{"compound": "gas-phase reaction Si(nPr)(OMe)3 → SiH(OMe)3 + propene", "method": "ωB97M(2)//PBE0-D3(BJ)", "remark": "not checked against measurements", "reaction enthalpy at 298 K [kJ/mol]": 126.2}
{"compound": "gas-phase reaction Nb(NMe2)5 + NH3 → Nb(NH2)(NMe2)4 + HNMe2", "method": "ωB97M(2)//PBE0-D3(BJ)", "remark": "not checked against measurements", "reaction enthalpy at 298 K [kJ/mol]": 1.2}
{"compound": "gas-phase protolysis Rh(acac)3 + CH3OH → Rh(CH3O)(acac)2 + Hacac", "system": "Hacac: acetylacetone (enol), acac: acetylacetonate", "method": "PBE0-D3(BJ)//ωB97X-D3(BJ)", "remark": "the same calculation in ωB97M-V missed its lab check on transition metals' reaction enthalpies", "reaction enthalpy at 298 K [kJ/mol]": 142.8}
{"compound": "gas-phase ligand exchange Ti(N(CH3)2)3Cp + AlH3 → TiH(N(CH3)2)2Cp + AlH2(N(CH3)2)", "method": "ωB97M-V//ωB97X-D3(BJ)", "remark": "not checked against measurements", "reaction enthalpy at 298 K [kJ/mol]": -29.9, "Gibbs energy of reaction at 100 °C and 1 bar [kJ/mol]": -36.8, "Gibbs energy of reaction at 200 °C and 1 bar [kJ/mol]": -39.3, "Gibbs energy of reaction at 300 °C and 1 bar [kJ/mol]": -41.9, "Gibbs energy of reaction at 400 °C and 1 bar [kJ/mol]": -44.6}
{"compound": "insertion MoO2F2(g) + SiF2(g) → MoO2(SiF3)F(g)", "method": "ωB97M-V//ωB97X-D3(BJ)", "remark": "this method missed its lab check on transition metals' reaction enthalpies; a species has a lower, rearranged form", "reaction enthalpy at 298 K [kJ/mol]": -145.9, "Gibbs energy of reaction at 100 °C and 1 bar [kJ/mol]": -87.1, "Gibbs energy of reaction at 200 °C and 1 bar [kJ/mol]": -70.5, "Gibbs energy of reaction at 300 °C and 1 bar [kJ/mol]": -53.9, "Gibbs energy of reaction at 400 °C and 1 bar [kJ/mol]": -37.4}
{"compound": "gas-phase reaction Al(dmap)I2 → Al(CH3NCH2CH(CH3)O)I2 + CH3", "system": "dmap: 1-dimethylamino-2-propoxide", "method": "PBE0-D3(BJ)", "remark": "not checked against measurements", "reaction enthalpy at 298 K [kJ/mol]": 310.8, "reaction entropy at 298 K and 1 bar [J/(mol K)]": 192}
{"compound": "gas-phase reaction Ta(OEt)5 + H2 → TaH(OEt)4 + EtOH", "method": "ωB97M-V//PBE0-D3(BJ)", "remark": "not checked against measurements", "reaction enthalpy at 298 K [kJ/mol]": 122.2, "Gibbs energy of reaction at 298 K and 1 bar [kJ/mol]": 104, "Gibbs energy of reaction at 500 K and 1 bar [kJ/mol]": 91, "Gibbs energy of reaction at 700 K and 1 bar [kJ/mol]": 79}
{"compound": "gas-phase reaction Sc(Me-amd)Cp2 → ScHCp2 + CH3NC(CH3)NCH2", "system": "Me-amd: N,N'-dimethylacetamidinate", "method": "PBE0-D3(BJ)", "remark": "not checked against measurements", "reaction enthalpy at 298 K [kJ/mol]": 335.6, "reaction entropy at 298 K and 1 bar [J/(mol K)]": 186}
{"compound": "gas-phase reaction Al(N(CH3)2)2(acac) → Al(N(CH3)2)(CH3N)(acac) + CH3", "system": "acac: acetylacetonate", "method": "ωB97M(2)//PBE0-D3(BJ)", "remark": "not checked against measurements", "reaction enthalpy at 298 K [kJ/mol]": 370.3}
{"compound": "reaction of ZrF4 with CH3OH to form Zr(CH3O)F3 and HF in the gas phase", "method": "CCSD(T)//ωB97X-D3(BJ)", "remark": "the same calculation in ωB97M-V missed its lab check on transition metals' reaction enthalpies", "reaction enthalpy at 298 K [kJ/mol]": 22.3}
{"compound": "exchange reaction NbF5(g) + SiH2Cl2(g) → NbHF4(g) + SiHCl2F(g)", "method": "CCSD(T)//ωB97X-D3(BJ)", "remark": "not checked against measurements", "reaction enthalpy at 298 K [kJ/mol]": 14.2}
{"compound": "gas-phase protolysis RhCp(CO)2 + HCOOH → Rh(HCOO)(CO)2 + CpH", "method": "ωB97M-V//ωB97X-D3(BJ)", "remark": "this method missed its lab check on transition metals' reaction enthalpies", "reaction enthalpy at 298 K [kJ/mol]": 64.5, "Gibbs energy of reaction at 100 °C and 1 bar [kJ/mol]": 66.9, "Gibbs energy of reaction at 200 °C and 1 bar [kJ/mol]": 67.3, "Gibbs energy of reaction at 300 °C and 1 bar [kJ/mol]": 67.7, "Gibbs energy of reaction at 400 °C and 1 bar [kJ/mol]": 68.1}
{"compound": "gas-phase reaction MoOF4 + SiCl(OSiH3)3 → Mo(OSi(OSiH3)3)ClF4", "system": "second reactant: a molecular model of a chloride; surface modeled: silica", "method": "PBE0-D3(BJ)//ωB97X-D3(BJ)", "remark": "not checked against measurements", "reaction enthalpy at 298 K [kJ/mol]": 5.9}
{"compound": "gas-phase reaction Mo(CO)5 + Si(OH)(OSiH3)3 → MoH(OSi(OSiH3)3)(CO)5", "system": "second reactant: a molecular model of a lone silanol; surface modeled: silica", "method": "r²SCAN-D4//ωB97X-D3(BJ)", "remark": "not checked against measurements; the product's new H bridges the metal and a ligand's carbon", "reaction enthalpy at 298 K [kJ/mol]": 10.3}
{"compound": "gas-phase reaction Ir(EtCp)(C2H4)2 + NH3 → Ir(NH2)(C2H4)2 + EtCpH", "method": "PBE0-D3(BJ)", "remark": "not checked against measurements", "reaction enthalpy at 298 K [kJ/mol]": 222.0, "reaction entropy at 298 K and 1 bar [J/(mol K)]": 45}
{"compound": "gas-phase reaction Al(N(CH3)2)(C2H5)2 → Al(C2H5)2 + N(CH3)2", "method": "ωB97M(2)//PBE0-D3(BJ)", "remark": "not checked against measurements", "reaction enthalpy at 298 K [kJ/mol]": 401.4}
{"compound": "gas-phase reaction TiCl3(NHiPr) → TiCl3(NH2) + propene", "method": "ωB97M-V//PBE0-D3(BJ)", "remark": "not checked against measurements", "reaction enthalpy at 298 K [kJ/mol]": 84.6, "Gibbs energy of reaction at 298 K and 1 bar [kJ/mol]": 27, "Gibbs energy of reaction at 500 K and 1 bar [kJ/mol]": -14, "Gibbs energy of reaction at 700 K and 1 bar [kJ/mol]": -56}
{"compound": "the gas-phase reaction GaMe2(NEt2) → GaMe2(NHEt) + C2H4", "method": "CCSD(T)//PBE0-D3(BJ)", "remark": "not checked against measurements", "reaction enthalpy at 298 K [kJ/mol]": 71.7}
{"compound": "oxidative addition Ni(CO)3(g) + CH4(g) → NiH(CH3)(CO)3(g)", "method": "ωB97M-V//ωB97X-D3(BJ)", "remark": "this method missed its lab check on transition metals' reaction enthalpies; a species has a lower, rearranged form; the path may end in a higher isomer of the product", "reaction enthalpy at 298 K [kJ/mol]": 133.0, "Gibbs energy of reaction at 100 °C and 1 bar [kJ/mol]": 185.1, "Gibbs energy of reaction at 200 °C and 1 bar [kJ/mol]": 199.0, "Gibbs energy of reaction at 300 °C and 1 bar [kJ/mol]": 212.5, "Gibbs energy of reaction at 400 °C and 1 bar [kJ/mol]": 225.8}
{"compound": "the gas-phase reaction CH3CH2OH + SiF(OSiH3)3 → HF + Si(OSiH3)3(OCH2CH3)", "system": "second reactant: a molecular model of a fluoride; surface modeled: silica", "method": "PW6B95-D3(BJ)//ωB97X-D3(BJ)", "remark": "not checked against measurements", "reaction enthalpy at 298 K [kJ/mol]": 33.8}
{"compound": "gas-phase reaction Al(CH3CH(CH3)O)I2 → Al(CH3)I2 + CH3CHO", "method": "optB88-vdW//PBE0-D3(BJ)", "remark": "not checked against measurements", "reaction enthalpy at 298 K [kJ/mol]": 153.5}
{"compound": "gas-phase reaction Te(NMe2)2 + H2O → Te(NMe2)(OH) + HNMe2", "method": "PBE0-D3(BJ)", "remark": "not checked against measurements", "reaction enthalpy at 298 K [kJ/mol]": 8.7, "reaction entropy at 298 K and 1 bar [J/(mol K)]": 35}
{"compound": "exchange reaction SiH3N(CH3)2(g) + AlCl3(g) → SiH2ClN(CH3)2(g) + AlHCl2(g)", "method": "ωB97M-V//ωB97X-D3(BJ)", "remark": "not checked against measurements", "reaction enthalpy at 298 K [kJ/mol]": 29.9, "Gibbs energy of reaction at 100 °C and 1 bar [kJ/mol]": 29.7, "Gibbs energy of reaction at 200 °C and 1 bar [kJ/mol]": 29.9, "Gibbs energy of reaction at 300 °C and 1 bar [kJ/mol]": 30.1, "Gibbs energy of reaction at 400 °C and 1 bar [kJ/mol]": 30.3}
{"compound": "gas-phase reaction Hf(NHMe)(NMe2)3 → HfH(NMe2)3 + HN=CH2", "method": "ωB97M(2)//PBE0-D3(BJ)", "remark": "not checked against measurements", "reaction enthalpy at 298 K [kJ/mol]": 197.6}